{"compound": "the reaction CHCCCHCCHO* + O* → CHCCCHCCO* + OH* on Ir(100)", "method": "RPBE//rev-vdW-DF2", "remark": "close to its periodic image, so may depend on the cell's size", "E_TS − E_IS, with the reactants adsorbed separately as the initial state [eV]": 1.34}
{"compound": "the reaction Ru(acac)2(CO)2* + O* → Ru(CH3C(O)CHC(CH2)O)(acac)(CO)2* + OH* on Ru(10-15)", "system": "acac: acetylacetonate", "method": "optB88-vdW//rev-vdW-DF2", "remark": "the same calculation in rev-vdW-DF2 missed its lab check; a lower path, on which other bonds change too, may exist; the barrier may be far too high, as the path may not begin at the reactant's lowest pose", "E_TS − E_IS, with the reactants adsorbed separately as the initial state [eV]": 1.64}
{"compound": "reaction Rh(EtCp)(cod)* + O* → Rh(EtCp)* + cyclo[CH(O)CH2CH2CHCHCH2CH2CH]* on Rh(111) precovered with 7.6 O per nm²", "system": "1.57 nm² cell, cod: 1,5-cyclooctadiene", "method": "RPBE//rev-vdW-DF2", "remark": "includes a transfer of charge that depends on the cell, and is probably overstated; the layer has a lower arrangement that the search missed; the barrier may be too high, as the path starts above the reactants' lowest state; the layer rearranges into a higher form than its reference, and a lower one may exist; the search may have missed a lower arrangement of the layer; only an estimate, as no saddle converged", "E_TS − E_IS, with the reactants adsorbed separately as the initial state [eV]": 2.91}
{"compound": "reaction MoHCp(CO)3* + H* → MoH(CO)3* + CpH* on Mo(110) precovered with 11.4 H per nm²", "system": "surface cell area 1.75 nm²", "method": "r2SCAN+rVV10//rev-vdW-DF2", "remark": "the same calculation in rev-vdW-DF2 missed its lab check on clean surfaces' barriers; it may split as it lands; the barrier may be far too high, as the path may not begin at the reactant's lowest pose; the path's real top is probably higher; only an estimate, as no saddle converged", "E_TS − E_IS, with the reactants adsorbed separately as the initial state [eV]": 4.56}